Computed values

compound; symmetry; case; functional; d_min(F–Zr), q = +1 [Å]; magnitude of the F displacement from its lattice site for defect charge +1 [Å]; d_min(F–Zr), q = 0 [Å]; magnitude of the F displacement from its lattice site for defect charge 0 [Å]
monoclinic ZrO₂; P2₁/c; F_O, substitutional on Wyckoff letter e (multiplicity 4), CN(Zr) = 3, CN(O) = 1, overall mean neighbour distance 2.21 Å; DD-RSH-CAM; 2.17; 0.07; 2.13; 0.11